TiBa4P4 in P-43n, no. 218 | DFT-HSE06 | calculated bandgap energy 1.68 eV
CuY2Si in P21/m, no. 11 | DFT-r2SCAN | resistivity × MFP, worst axis 39.7 ×10⁻¹⁶ Ω m² | transport spin polarization 46 %
AlAg3Sc4 in P4/mmm, no. 123 | DFT-r2SCAN | average QTAIM charge of Sc 1.49 e | average QTAIM charge of Ag -1.55 e | average QTAIM charge of Al -1.33 e
TaZrB4 in P6/mmm, no. 191 | DFT-r2SCAN | ε″ (interband, 3 eV) 12 | ε″ (interband, 5 eV) 8.7